First-principles data

## silanol-terminated SiO2(101) in the α-cristobalite structure, α_OH = 4.9 OH/nm² (single silanols only), reaction O-H* + SiMe3(NHSiMe3) → O-SiMe3* + SiMe3(NH2) (first ligand exchange), 1.63 nm² slab cell
ωB97M-V//r²SCAN+rVV10 results
remark: r2SCAN+rVV10 missed its lab check on barriers
E_a (relative to the adsorbed state): 0.76 eV
transition-state energy relative to the separated reactants: -0.16 eV
E_b,rev referenced to the adsorbed products: 1.14 eV
overall barrier height, largest energy difference between any state and a later, higher one, counting desorption: 0.76 eV

## (110) face of silicon capped with hydrogen atoms, reaction Si2H6(g) + H* → Si2H5* + H2(g) (exchange with a surface group; the molecule's Si atom gives one of its own H atoms to the leaving group, and takes the surface's) at a surface Si atom, 1.25 nm² slab cell
ωB97M-V//r²SCAN+rVV10 with a CCSD(T) cluster correction results
remark: not checked against measurements
E_a (relative to the adsorbed state): 2.28 eV
transition-state energy relative to the separated reactants: 2.00 eV
E_b,rev referenced to the adsorbed products: 2.31 eV
overall barrier height, largest energy difference between any state and a later, higher one, counting desorption: 2.28 eV

## amorphous InGaZnO4 with 6.9 OH per nm², reaction O-H* + Hf(NMe2)4 → O-Hf(NMe2)3* + HNMe2 (Hf(NMe2)4 = tetrakis(dimethylamido)hafnium), 1.16 nm² cell
HSE06-D3(BJ)//r²SCAN+rVV10 results
remark: r2SCAN+rVV10 missed its lab check on barriers; a lower path may exist; a lower, reacted state exists; one patch of a glass that a learned potential made; the slab has a lower form
activation energy E_a referenced to the adsorbed state: 0.76 eV

## amorphous Al2O3 with 7.2 F/nm², ligand transfer F* + Sn(acac)2 → acac* + SnF(acac), which hands acac to a top Al atom (originally bonded to 2 O and 2 F), lateral cell area of 1.11 nm²
RPBE//r²SCAN+rVV10 results
remark: r2SCAN+rVV10 missed its lab check on barriers; a higher saddle may lie on the way; one patch of a glass that a learned potential made; the surface is metastable, as it has a lower form
activation energy E_a, referenced to the adsorbed state: 0.23 eV
transition-state energy relative to the separated reactants: -0.04 eV
reverse barrier height referenced to the adsorbed products: -0.04 eV
maximum energy climb along the path through desorption, from any state to a later one: 0.28 eV

## clean Cu(111) surface, reaction SiMe(NMe2)3 → C7H20N3Si* + H* (by C-H scission; SiMe(NMe2)3 = tris(dimethylamino)(methyl)silane), lateral cell area: 0.88 nm²
RPBE//r²SCAN+rVV10 results
remark: r2SCAN+rVV10 missed its lab check on barriers
activation energy E_a referenced to the adsorbed state: 0.10 eV
transition-state energy relative to the separated reactants: 1.53 eV

## otherwise adsorbate-free Si(001)-(2×1) capped by one monolayer of Ge, reaction H* + H* → H2(g) (recombinative desorption) at the two atoms of one dimer (Ge-H and Ge-H), 2.36 nm² slab cell
r²SCAN+rVV10 results
remark: this method missed its lab check on barriers; a higher saddle may lie on the way; other bonds change too; the surface rearranged as it relaxed
activation barrier: 2.01 eV
E_b,rev referenced to the adsorbed products: 0.81 eV

## amorphous Si3N4 with 4.3 NH2 and 4.3 NH per nm², reaction Hthd → thd* + H* (by O-H scission, opening one of the surface's Si-N bonds; Hthd = 2,2,6,6-tetramethyl-3,5-heptanedione (enol)), 2.33 nm² cell
ωB97M-V//r²SCAN+rVV10 results
remark: r2SCAN+rVV10 missed its lab check on barriers; its edge-sharing tetrahedra may be unusually reactive; one patch of a glass that a learned potential made; the slab has a lower form
activation energy E_a referenced to the adsorbed state: 0.53 eV
transition-state energy relative to the separated reactants: -0.46 eV

## otherwise H-saturated Ge(001)(2×1), reaction SiHCl3(g) → SiHCl2* + Cl* (dissociative adsorption) at the two atoms of one dimer (bare Ge and bare Ge), 2.56 nm² slab cell
RPBE//r²SCAN+rVV10 results
remark: r2SCAN+rVV10 missed its lab check on barriers
E_a (relative to the adsorbed state): 0.52 eV
transition-state energy relative to the separated reactants: 0.66 eV
ΔE‡_rev: 1.28 eV
E_a,overall (largest energy increase from any state to a later one): 0.66 eV

## Ru(0001) clean surface, reaction C5H5* + H* → CpH (ligand's removal by adsorbed hydrogen; following CpH → C5H5* + H*), 1.01 nm² slab cell
r²SCAN+rVV10 results
remark: not checked against measurements
activation barrier: 0.89 eV
E_b,rev referenced to the adsorbed products: 0.25 eV
overall barrier height, largest energy difference between any state and a later, higher one, counting desorption: 3.31 eV